First-principles data

compound	symmetry	case	method	result
TiNb$_2$Ga$_4$	I4/mmm	Hf replacing Ti, 1 in 4	r2SCAN+D3(BJ)	density of states N(E) averaged over approximately E$_F$ ± 0.4 eV 0.349 states/eV per atom
Co$_3$Al$_2$Si	P4/mmm	Sn replacing Al, 1 in 8	HSE	density of states N(E) averaged over approximately E$_F$ ± 0.4 eV 0.228 states/eV per atom; near-E$_F$ spin polarization 10.82 %; net magnetic moment of the simulation cell (spin only) 8.17 Bohr magnetons; highest spin magnetic moment among all atomic sites 0.956 Bohr magnetons
MgLaSb$_2$	P4/nmm	neutral vacancy on the La sublattice, 64-atom cell	r²SCAN	density of states N(E) averaged over approximately E$_F$ ± 0.4 eV 0.390 states/eV per atom
WFe$_2$Ni	P4/mmm	Mn replacing Fe, 1 in 16	r²SCAN	density of states N(E) averaged over approximately E$_F$ ± 0.4 eV 0.614 states/eV per atom; near-E$_F$ spin polarization -15.32 %; net magnetic moment of the simulation cell (spin only) 16.86 Bohr magnetons; highest spin magnetic moment among all atomic sites 2.088 Bohr magnetons
BaGaGe	P6$_3$/mmc	La replacing Ba (site 2 of 2), 1 in 12	r²SCAN	density of states N(E) averaged over approximately E$_F$ ± 0.4 eV 0.394 states/eV per atom
D022 TaAl3	I4/mmm	Sc substituting for Ta, 1 in 9	OFR2	density of states N(E) averaged over approximately E$_F$ ± 0.4 eV 0.221 states/eV per atom
LaScAl$_2$	Fm$\bar{3}$m	neutral vacancy on the Al sublattice, 64-atom cell	r²SCAN	density of states N(E) averaged over approximately E$_F$ ± 0.4 eV 0.501 states/eV per atom
NiAuTe$_4$	P2/m	-	mBEEF	density of states N(E) averaged over approximately E$_F$ ± 0.4 eV 0.502 states/eV per atom
Hf$_3$Ti$_2$W$_3$C$_4$	P3m1	neutral Ti-on-W antisite (site 1 of 3), 48-atom cell	SG4	density of states N(E) averaged over approximately E$_F$ ± 0.4 eV 0.736 states/eV per atom
Zn$_4$In$_4$Ga$_3$Ge	P1	-	GGA-PBEsol	density of states N(E) averaged over approximately E$_F$ ± 0.4 eV 0.347 states/eV per atom; alloy formation enthalpy from the C2/m parent compounds ZnInGa and ZnInGe -0.987 meV atom⁻¹
Ti$_3$B$_2$	P4/mbm	neutral interstitial C atom, 30-atom cell	GGA-PBEsol	density of states N(E) averaged over approximately E$_F$ ± 0.4 eV 0.850 states/eV per atom
Ga$_{12}$Al$_4$AsN$_{13}$P$_2$	P3m1	middle pair	r²SCAN	density of states N(E) averaged over approximately E$_F$ ± 0.4 eV 0.034 states/eV per atom
Ir$_2$Si	Pnma	-	v2-sregTM	density of states N(E) averaged over approximately E$_F$ ± 0.4 eV 0.478 states/eV per atom
CaYPd$_5$Ge$_2$	P4/mmm	As replacing Ge, 1 in 8	r2SCAN+SOC	density of states N(E) averaged over approximately E$_F$ ± 0.4 eV 0.438 states/eV per atom
BaIrNiCu	R3m	-	MS-PBEl	density of states N(E) averaged over approximately E$_F$ ± 0.4 eV 0.825 states/eV per atom
Hf$_2$TaC$_2$N	P3m1	neutral vacancy on the Hf sublattice (next to 3 C and 3 N), 54-atom cell	HSE	density of states N(E) averaged over approximately E$_F$ ± 0.4 eV 0.178 states/eV per atom